Calculated properties

Cs2KNp2S7 [I4/mmm] by r2SCAN+rVV10 -> band centre from the Fermi level (filled shells, Np 5f) -1.58 eV, electrons per atom (filled shells, S 3p) 4.5, band centre from the Fermi level (filled shells, S 3p) -2.14 eV
CsCoAmS3 [Cmcm] by r2SCAN+rVV10 -> band centre from the Fermi level (filled shells, Am 5f) -0.85 eV, electrons per atom (filled shells, S 3p) 4.7, band centre from the Fermi level (filled shells, S 3p) -2.94 eV
MnCe2Na3Se6 [C2/m] by r2SCAN+rVV10 -> band centre from the Fermi level (filled shells, Se 4p) -2.27 eV
Sn5AsSe4 [I4/m] by r2SCAN+rVV10 -> band centre from the Fermi level (filled shells, As 4p) -3.09 eV, electrons per atom (filled shells, Se 4p) 4.5, band centre from the Fermi level (filled shells, Se 4p) -3.41 eV
BaCeI4 [C2/c] by r2SCAN+U -> band centre from the Fermi level (filled shells, I 5p) -4.60 eV
BiAg8Se6 [R-3] by r2SCAN -> band centre from the Fermi level (filled shells, Se 4p) -2.38 eV
TaTi3C2As2 [P3m1] by r2SCAN -> band centre from the Fermi level (filled shells, As 4s) -11.34 eV, electrons per atom (filled shells, As 4p) 3.7, band centre from the Fermi level (filled shells, As 4p) -3.44 eV
LaAlBi2 [P6/mmm] by r2SCAN+rVV10 -> band centre from the Fermi level (filled shells, Bi 6s) -10.67 eV, electrons per atom (filled shells, Bi 6p) 3.3, band centre from the Fermi level (filled shells, Bi 6p) -2.20 eV
Y2FeNi3P4 [P-4m2] by r2SCAN -> band centre from the Fermi level (filled shells, P 3p) -4.91 eV
InTe2 [C2/m] by r2SCAN+rVV10 -> band centre from the Fermi level (filled shells, Te 5p) -2.74 eV
TaMnAgS4 [Imma] by r2SCAN -> band centre from the Fermi level (filled shells, S 3p) -3.75 eV
La8PTe4S3 [R-3m] by r2SCAN+rVV10 -> band centre from the Fermi level (filled shells, Te 5s) -11.91 eV, electrons per atom (filled shells, Te 5p) 4.4, band centre from the Fermi level (filled shells, Te 5p) -3.58 eV, electrons per atom (filled shells, S 3p) 4.5, band centre from the Fermi level (filled shells, S 3p) -4.68 eV
La4SbAs2 [Cmcm] by r2SCAN+rVV10 -> band centre from the Fermi level (filled shells, Sb 5p) -2.42 eV, electrons per atom (filled shells, As 4s) 1.4, band centre from the Fermi level (filled shells, As 4s) -10.49 eV, electrons per atom (filled shells, As 4p) 3.7, band centre from the Fermi level (filled shells, As 4p) -2.61 eV
Cu2UP2 [P-3m1] by r2SCAN -> band centre from the Fermi level (filled shells, P 3p) -3.58 eV
Ti4InS8 [R-3m] by r2SCAN -> band centre from the Fermi level (filled shells, S 3p) -3.72 eV
Sn5SbSe4 [I4/m] by r2SCAN+rVV10 -> band centre from the Fermi level (filled shells, Sb 5p) -3.03 eV, electrons per atom (filled shells, Se 4p) 4.5, band centre from the Fermi level (filled shells, Se 4p) -3.32 eV